| crystal | space group | case | functional | remark | result |
|---|---|---|---|---|---|
| MnRhPtAl | F-43m | - | PBEsol+DMFT | - | max. long-lived d moment (PM state) 3.907 μB; max. d-shell μ_inst 4.011 μB |
| Mn2Ni3Cu | P4/mmm | on the lattice of Mn2Pd3Cu | PBEsol+DMFT | - | max. long-lived d moment (PM state) 3.754 μB; max. d-shell μ_inst 3.869 μB |
| NbRhCo3Ni | R3m | - | PBEsol+DMFT | - | max. long-lived d moment (PM state) 0.691 μB; max. d-shell μ_inst 1.749 μB; mass enhancement m*/m 1.977 |
| ordered Ba0.5Ca0.5Mo2O4 | #38 | - | PBEsol+DMFT | - | max. long-lived d moment (PM state) 0.723 μB; max. d-shell μ_inst 1.726 μB; mass enhancement m*/m 2.756 |
| Co2Si | #189 | - | PBEsol+DMFT | - | max. long-lived d moment (PM state) 0.416 μB; max. d-shell μ_inst 1.449 μB; mass enhancement m*/m 1.758 |
| RhPt3 | #221 | 4 GPa | PBEsol+DMFT | - | max. long-lived d moment (PM state) 0.243 μB; max. d-shell μ_inst 1.292 μB; mass enhancement m*/m 1.098 |
| PdB | #63 | - | PBEsol+DMFT | - | max. long-lived d moment (PM state) 0.028 μB; max. d-shell μ_inst 0.858 μB; mass enhancement m*/m 1.037 |
| WNb4CN4 | #187 | - | PBEsol+DMFT | - | max. long-lived d moment (PM state) 0.075 μB; max. d-shell μ_inst 1.621 μB; mass enhancement m*/m 1.060 |
| CV2 | #164 | - | PBEsol+DMFT | - | max. long-lived d moment (PM state) 0.092 μB; max. d-shell μ_inst 1.767 μB; mass enhancement m*/m 1.201 |
| tulameenite (CuPt2Fe) | - | - | PBEsol+DMFT | - | max. long-lived d moment (PM state) 2.731 μB; max. d-shell μ_inst 2.920 μB |
| NbTiLa2Ge2 | #115 | +2% isotropic strain within the (001) plane | PBEsol+DMFT | - | max. long-lived d moment (PM state) 0.264 μB; max. d-shell μ_inst 1.771 μB; mass enhancement m*/m 1.103 |
| W2Ti2N3 | #139 | - | PBEsol+DMFT | - | max. long-lived d moment (PM state) 0.074 μB; max. d-shell μ_inst 1.465 μB; mass enhancement m*/m 1.099 |
| MoCu2Br6 | #148 | - | PBEsol+DMFT | - | max. long-lived d moment (PM state) 2.198 μB; max. d-shell μ_inst 2.639 μB |
| Ti4N3O | #65 | fixed Zr4N3O cell | PBEsol+DMFT | - | max. long-lived d moment (PM state) 0.142 μB; max. d-shell μ_inst 1.456 μB; mass enhancement m*/m 1.311 |
| MnTiBa2Se6 | #164 | +1.5% isotropic strain within the (0001) plane | PBEsol+DMFT | not the ground state | max. long-lived d moment (PM state) 3.149 μB; max. d-shell μ_inst 3.385 μB; mass enhancement m*/m 1.833 |
| Hf2TiCN2 | Imm2 | - | PBEsol+DMFT | - | max. long-lived d moment (PM state) 0.091 μB; max. d-shell μ_inst 1.451 μB; mass enhancement m*/m 1.092 |